Calculated properties

## H/Si(110) (initially one H atop each surface Si) with 4.8 × 10¹⁴ cm⁻² of the H replaced by F, recoil ejection of SiF from the surface, kick along the outward normal to the group SiF as a whole, which has 3 Si-Si bonds to the surface and whose Si lies 1.29 Å below the highest atom, 1.25 nm² cell at 0 K, one trajectory after a recoil of 9.502 eV
r2SCAN molecular dynamics results
peak restoring force on the SiF group: 4.15 eV/Å
Δz of SiF at F_max: 1.32 Å
SiF desorption angle, measured from the normal as it comes clear: 45 degrees
E_trans,∥(SiF) on clearing the surface: 0.43 eV
rovibrational kinetic energy of SiF as it clears the surface: 0.49 eV
kinetic energy E_k of the slab as the SiF comes free of the surface: 0.83 eV